We ran r²SCAN+rVV10 on one Ti atom on free-standing graphene with a divacancy whose 4 rim atoms are replaced by N (at the transition state for passing through) (remark: the spin state depends on the k-mesh) and found that its Hirshfeld moment of Ti is 1.32 μB and its net spin moment is 2 μB.